{"compound": "Zr4TaAl", "space_group": "Amm2", "method": "r2SCAN+rVV10", "remark": "doubtful: the cell and its end members may not have kept one structure", "energy of mixing from Ta5Al and Zr5Al in the Cmmm structure [meV/atom]": 57.31}